SrZnGaGe₂ (space group #119) by HSE06 => calculated energy band gap 0.00 eV
CdZn₂HgSeTe₃ (space group #8) by N12 => bulk elastic modulus 44 GPa
MgGaTlSe₂Te₂ (space group #5) by LDA => calculated energy band gap 0.29 eV
Pt₈Ag (space group #139) by HSE06 => volume 15.3 Å^3/atom
wolframite-type GaTaO4 (space group P2/c), +1.2% biaxial strain in the (001) plane by HSE06 => volume 10.7 Å^3/atom
MgNiGa (space group #107) by PBEsol => formation energy -0.29 eV/atom
HfPdIn (space group #63) by MS0 => average DOS within approximately ±0.2 eV of the Fermi level 0.554 states/eV per atom
MgCd₂ZnS₄ (space group #6) by OFR2 => calculated energy band gap 1.83 eV
KAlSiO₄ (space group #82) by PBEsol => εs 5.8
Ba₅In (space group #123), (100) biaxial strain, ε = +2.4% by PBEsol => average DOS within approximately ±0.2 eV of the Fermi level 1.500 states/eV per atom, energy difference ΔE with respect to the unstrained lattice 4.517 meV per atom, average of the two in-plane principal stresses (tension taken as positive) 0.584 GPa
In₂GeBi₂ (space group #12) by r2SCAN (remark: without LO-TO splitting) => highest phonon wavenumber at q = 0 (without LO–TO splitting) 121 cm-1
MnBi2 (space group Pnnm), on the lattice of MnSb2 by PBEsol => mean nearest-neighbour distance 2.562 Å, average nearest-neighbor distance at the 3-coordinate Bi site 2.571 Å